1. pentaniobium trisilicide [Fmmm], point defect Pb(Nb) (4-fold site), 1 in 20: mBEEF (remark: doubtful: it includes the strain energy of another functional's geometry) substitution energy 4.92 eV
2. FeSi-type RuSi [P213], Te substituting for Si, 1 in 16: r2SCAN+rVV10 substitution energy 3.29 eV
3. laitakarite (Bi₄Se₃), point defect Ge(Bi) (6-fold site), 1 in 16: PET-OMAD-S+D3(BJ) (machine-learned potential) substitution energy 0.09 eV
4. delta′-dititanium nitride, point defect Sb(Ti), 1 in 20: r²SCAN substitution energy 4.52 eV
5. NbRh₄Al₅ [P4/mmm], point defect Ti(Nb), 1 in 4: MACE-MPA-0 (machine-learned potential) substitution energy -0.22 eV
6. Ti₂Pd₂Ni₂InAl [P-4m2], point defect Fe(Pd), 1 in 8: r2SCAN+rVV10 substitution energy 1.09 eV
7. RbEuS2O8 [C2/c], N substituting for O (site 2 of 4), 1 in 32: MACE-MPA-0 (machine-learned potential) substitution energy 4.71 eV
8. GeSbTe₃, point defect Se(Sb) in a sheet, 1 in 8: vdW-DF-cx (remark: doubtful: it includes the strain energy of another functional's geometry) substitution energy 0.68 eV
9. niobium diarsenide [C2/m], point defect Mo(Nb), 1 in 16: OFR2 (remark: doubtful: it includes the strain energy of another functional's geometry) substitution energy 1.01 eV
10. AuAl [I4/mcm], point defect Zn(Al), 1 in 16: PET-OMat-S (machine-learned potential) substitution energy 0.54 eV
11. HfSn₃S₃Se₅ [P3m1], point defect Cl(S) (site 3 of 3), 1 in 9: rVV10 (remark: doubtful) substitution energy -0.52 eV
12. Sr2Bi2O7 [Imma], Ba substituting for Sr (site 1 of 2), 1 in 8: r2SCAN+SOC substitution energy 0.50 eV
13. CsRbCdHgSb₂ [P3m1], point defect Zn(Hg), 1 in 4: GGA-PBEsol substitution energy 0.15 eV
14. Ti₅Mo₃C₂N₂ [C2], point defect P(C) (next to 3 Mo and 3 Ti), 1 in 6: PET-OMAD-S (machine-learned potential) substitution energy 1.68 eV
15. Y4SiSb2 [I-42d], Lu substituting for Y, 1 in 16: r2SCAN+D3(BJ) (remark: doubtful: it includes the strain energy of another functional's geometry) substitution energy 0.32 eV
16. Li₂CoSnS₄ [Pc], point defect Zn(Li) (site 2 of 2), 1 in 8: DFT-LDA (remark: doubtful: it includes the strain energy of another functional's geometry) substitution energy 1.06 eV
17. WFe₄Zn [F-43m], point defect Co(Fe), 1 in 16: HSE (remark: doubtful: it includes the strain energy of another functional's geometry) substitution energy -0.60 eV
18. ScPt₂ [Fddd], point defect Ni(Pt) (next to 6 Pt and 6 Sc), 1 in 16: GGA-PBEsol substitution energy 1.12 eV
19. LaIrCoSi₂ [I-4m2], point defect Mn(Co), 1 in 5: r²SCAN substitution energy 0.50 eV
20. Mn₅NiS₈ [I-4m2], point defect Cu(Mn) (4-fold site), 1 in 10: r²SCAN (remark: doubtful) substitution energy 1.12 eV
21. BaCdOSe [P6₃mc], point defect Cu(Cd), 1 in 8: r2SCAN+D4 substitution energy 1.79 eV
22. Ti₂Sn [P6₃/mmc], point defect Si(Sn), 1 in 12: r²SCAN substitution energy -0.59 eV
23. wurtzite InP [P63mc], Hg substituting for In, 1 in 24: BEEF-vdW (remark: doubtful: it includes the strain energy of another functional's geometry) substitution energy 1.82 eV
24. SnGeSi₄N₈ [Pm], point defect Ga(Si) (site 3 of 4), 1 in 8: MACE-MPA-0 (machine-learned potential) substitution energy 3.06 eV
25. ScAu₅ [P-62m], point defect Cu(Au) (next to 10 Au and 2 Sc), 1 in 30: PET-MAD-S 1.6 (machine-learned potential) substitution energy 0.14 eV
26. 2H-silver aluminate, point defect Nb(Al), 1 in 8: r2SCAN+D3(BJ) substitution energy 3.56 eV
27. hexagonal MnCoGe [P6₃/mmc], point defect Ga(Ge), 1 in 12: HSE (remark: doubtful: it includes the strain energy of another functional's geometry) substitution energy 0.06 eV
28. La₂Hf₃O₉ [I23], point defect In(Hf), 1 in 6: vdW-DF-cx (remark: doubtful: it includes the strain energy of another functional's geometry) substitution energy 8.22 eV
29. silver thiophosphate [Pmn2₁], point defect Cr(Ag) (site 1 of 2), 1 in 12: PET-OMat-S+D3(BJ) (machine-learned potential) substitution energy 0.21 eV
30. hafnium trisulfide [P2₁/m], point defect Co(S) (site 1 of 3), 1 in 24: HSE06+D3(BJ) (remark: doubtful: it includes the strain energy of another functional's geometry) substitution energy 1.62 eV
31. SbTeBr [P3m1], point defect As(Te), 1 in 9: rVV10 (remark: doubtful) substitution energy 0.86 eV
32. FeCo₂NiB₄ [Pm], point defect Al(B) (site 3 of 4), 1 in 16: AM05 (remark: doubtful: it includes the strain energy of another functional's geometry) substitution energy 2.40 eV